Calculated properties

Y2TiNiO6 (P21/c) / HSE06 / net magnetic moment 0.2 μB/atom
In3Al2GaSe3Te3, two-dimensional structure / PBEsol (remark: doubtful) / ionization energy 4.9 eV
TaZrS4 (P2/m), two-dimensional structure, thickness of 2 layers / PBEsol / density of states within about 0.2 eV of the Fermi level 0.366 states/eV per atom
CaCH2O3Cl (C2/m), neutral vacancy on the C sublattice, 32 atoms/cell / PBEsol / largest shift of a host atom 1.242 Å
ordered Si0.5Ge2.5N4 (Pm), neutral vacancy on the N sublattice (site 1 of 8), 28 atoms/cell / PBEsol (remark: doubtful: the moment doesn't fit the electron count, so bands are partly filled on this k-mesh) / net spin moment of the cell 0.889 μB / largest spin moment on one atom 0.157 μB
GaAs (gallium monoarsenide), (110) surface plane, 8.0-Å-thick slab / PBEsol+D3(BJ) (remark: doubtful: it includes the strain energy of another functional's geometry) / surface energy 1.0 J/m2; vs expt.: surface energy 0.73 J/m² (single crystal, (110) face, indentation bend fracture)
Zr2Rh (I4/mcm), (101) surface, 8.4 Å film / PBEsol / work function 3.8 eV
beta-Ag2Te (P21/c), (010) surface, 6.6 Å film / r2SCAN+D4 (remark: doubtful: it includes the strain energy of another functional's geometry) / surface energy 0.4 J/m2
Ga2AlAs3 (Cm) / PBE+D3(BJ) (remark: doubtful: it includes the strain energy of another functional's geometry) / formation energy -0.4 eV/atom
Ga2Al2NAsP2 (Pm) / PBE / energy of mixing from Ga2Al2NP3 and Ga2Al2NAs3 in the Pm structure 13.74 meV/atom
rock-salt strontium monosulfide / r2SCAN / calculated band gap 2.9 eV; vs expt.: band gap 4.1 eV (298 K)
C (carbon), F on a lattice site in a sheet, substitution level 1/32 / HSE06 / net spin moment of the cell 1 μB / largest spin moment on one atom 0.197 μB
ordered Ga0.5Al0.5P (Pm), neutral vacancy on the Ga sublattice (site 3 of 3), 24 atoms/cell / PBE (remark: doubtful: the moment doesn't fit the electron count, so bands are partly filled on this k-mesh) / net spin moment of the cell 0.628 μB / largest spin moment on one atom 0.342 μB
GaAl2As3 (P3m1), Mg atom occupying a Ga lattice site, substitution level 1/4 / mBJ (remark: doubtful: the moment doesn't fit the electron count, so bands are partly filled on this k-mesh) / net spin moment of the cell 0.550 μB / largest spin moment on one atom 0.081 μB
TiWCN (P3m1), Zr atom occupying a Ti lattice site, 25% Zr doping / PBEsol / density of states within about 0.4 eV of the Fermi level 0.469 states/eV per atom / largest spin moment on one atom 0.012 μB / spin polarisation near the Fermi level -0.85 %
CoNiSi2 (P4/mmm), (110) surface, 9.8 Å film / PBEsol / calculated band gap 0.0 eV